r2SCAN meta-GGA gives Pd5Cu2Au (I4/mmm) a 4d-projected electron count per Pd site in the occupied bands of 9.4, a Pd 4d-band center vs. E_F (occupied states) of -2.51 eV, a 3d-projected electron count per Cu site in the occupied bands of 9.8, a Cu 3d-band center vs. E_F (occupied states) of -2.06 eV, a 5d-projected electron count per Au site in the occupied bands of 9.7 and an Au 5d-band center vs. E_F (occupied states) of -4.41 eV.
r2SCAN meta-GGA predicts that BaSr14La (P4/mmm, #123) has a 5p-projected electron count per Ba site in the occupied bands of 6.0, a Ba 5p-band center vs. E_F (occupied states) of -14.70 eV, a 5d-projected electron count per La site in the occupied bands of 2.6, a La 5d-band center vs. E_F (occupied states) of -0.79 eV, a 4f-projected electron count per La site in the occupied bands of 0.1 and a La 4f-band center vs. E_F (occupied states) of -0.38 eV.
r2SCAN meta-GGA gives TlMnCrSe3 (P21/m) a 6s-projected electron count per Tl site in the occupied bands of 1.9, a centroid of the occupied Tl 6s PDOS (E_VBM = 0) of -5.09 eV, a 6p-projected electron count per Tl site in the occupied bands of 0.9, a 3d-projected electron count per Mn site in the occupied bands of 5.4, a centroid of the occupied Mn 3d PDOS (E_VBM = 0) of -3.02 eV and a 3d-projected electron count per Cr site in the occupied bands of 4.7.
r2SCAN meta-GGA predicts that HfPdAuIn (F-43m, #216) has a 5s-projected electron count per In site in the occupied bands of 1.1, an In 5s-band center vs. E_F (occupied states) of -6.69 eV, a 5p-projected electron count per In site in the occupied bands of 2.6 and an In 5p-band center vs. E_F (occupied states) of -3.53 eV.
r2SCAN meta-GGA predicts that Sr2Ni2Cu15 (R-3m, #166) has a 3d-projected electron count per Ni site in the occupied bands of 9.0, a Ni 3d-band center vs. E_F (occupied states) of -1.27 eV, a 3d-projected electron count per Cu site in the occupied bands of 9.8 and a Cu 3d-band center vs. E_F (occupied states) of -3.05 eV.
r2SCAN meta-GGA predicts that Ca2NiPtSn4 (Amm2) has a 3d-projected electron count per Ni site in the occupied bands of 9.0, a Ni 3d-band center vs. E_F (occupied states) of -1.96 eV, a 5d-projected electron count per Pt site in the occupied bands of 9.1, a Pt 5d-band center vs. E_F (occupied states) of -3.87 eV, a 5s-projected electron count per Sn site in the occupied bands of 1.6 and a Sn 5s-band center vs. E_F (occupied states) of -7.62 eV.
r2SCAN+U+rVV10 gives KAg2CrCl6 (R3) a 3p-projected electron count per Cl site in the occupied bands of 5.5 and a centroid of the occupied Cl 3p PDOS (E_VBM = 0) of -2.89 eV.
r2SCAN meta-GGA gives AcCdPO (P4/nmm, #129) a 6d-projected electron count per Ac site in the occupied bands of 1.3, a centroid of the occupied Ac 6d PDOS (E_VBM = 0) of -3.48 eV, a 5f-projected electron count per Ac site in the occupied bands of 0.5, a centroid of the occupied Ac 5f PDOS (E_VBM = 0) of -2.88 eV, a 4d-projected electron count per Cd site in the occupied bands of 10 and a centroid of the occupied Cd 4d PDOS (E_VBM = 0) of -8.86 eV.